Simulation summary

* amorphous InGaO_x (In/Ga = 1/1), O atom (bonded to 2 In and 2 Ga; to 1 In and 2 Ga without the defect; 3.36 Å from the defect) at an O vacancy (charge +2; the missing O was bonded to 2 In and 1 Ga; nearest metals In at 2.1 Å, In at 2.7 Å, Ga at 3.0 Å, Ga at 3.0 Å and Ga at 3.2 Å): DFT (r2SCAN) (remark: not checked against measurements; a learned potential made the glass; includes a lasting rearrangement of the glass; without the cell's charged background, about 0.2 eV higher per unit of positive charge; with the core hole its sign may differ) initial-state O 1s core-level binding energy shift relative to the O average in the defect-free film 0.26 eV, initial-state contribution to the O 1s binding energy shift, referenced to the same atom with no defect present 0.49 eV
* amorphous indium gallium zinc oxide with an atomic ratio of In:Ga:Zn = 3:2:1, O atom (bonded to 3 In and 1 Ga; 3.21 Å from the defect) at an O vacancy (charge 0; the missing O was bonded to 1 In, 1 Ga and 1 Zn; nearest metals Zn at 1.6 Å, Ga at 1.6 Å, In at 2.2 Å, Ga at 3.2 Å and Ga at 3.7 Å): DFT (r2SCAN) (remark: not checked against measurements; a learned potential made the glass; with the core hole its sign may differ) initial-state O 1s core-level binding energy shift relative to the O average in the defect-free film 0.09 eV, initial-state contribution to the O 1s binding energy shift, referenced to the same atom with no defect present -0.16 eV